Computed values

1. Mo: LAK compression modulus 244 GPa; vs measured: bulk modulus = 272.5 GPa (bcc)
2. Li2BiNbO6 (space group R3): PET-MAD-S 1.6 (machine-learned potential) compression modulus 123 GPa
3. Al4PAs3 (space group P3m1): DFT (PBE) compression modulus 71 GPa
4. cubic PbZrO3 (space group Pm-3m): DFT (PBEsol) compression modulus 170 GPa; vs measured: PbZrO3 (orthorhombic (I), Pbam): bulk modulus = 154 GPa (Birch-Murnaghan fit with K' fixed at 4, high-pressure X-ray diffraction)
5. In2GaAlS6 (space group P-6m2): SevenNet-0 (machine-learned potential) compression modulus 72 GPa
6. Y3Al4N7 (space group C2/m): PET-OMat-S (machine-learned potential) compression modulus 151 GPa
7. Hf3TiC4 (space group Pmmm): PET-OMAD-S (machine-learned potential) compression modulus 234 GPa
8. NbMo3N4 (space group P-6m2): DFT (PBEsol) compression modulus 369 GPa
9. Cd2SSe (space group P4/mmm): DFT (PBE) compression modulus 66 GPa
10. B2 ScRu (space group Pm-3m): RPBE compression modulus 132 GPa
11. NbTaC2 (space group P4/mmm): optB88-vdW compression modulus 311 GPa
12. alpha-CsPbI3 (space group Pm-3m): PET-MAD-S 1.6 (machine-learned potential) compression modulus 15 GPa; vs measured: CsPbI3 (orthorhombic Pnma): bulk modulus = 27.7 GPa (298 K, synchrotron XRD)